DFT results

1. Ir(CH₂CHCH₂)(CO)₃* dissociation into Ir(CH₂CHCH₂)(CO)₂* and CO* on Ir(211) with 2.2 preadsorbed CH₂CHCH₂ per nm², supercell area of 1.82 nm²: rev-vdW-DF2 Ir–C distance in the transition state, breaking bond 2.40 Å, magnitude of the imaginary vibrational wavenumber at the saddle point, slab kept rigid 127 cm^-1, net Bader charge of the adsorbate at the transition state -0.82 e, ZPE correction to Ea,fwd -0.05 eV